DFT (PBEsol) run on Cd2SSe in P-4m2, I_S center, (001)-oriented, in-plane biaxial strain of +3%, 1 of 8 sites doped (remark: doubtful) finished: substitution energy = 0.6 eV
DFT (PBE) run on TiZr2HfO8 in P2, S_O center (site 2 of 4), 1-in-32 replacement (remark: doubtful: it includes the strain energy of another functional's geometry) finished: substitution energy = 4.3 eV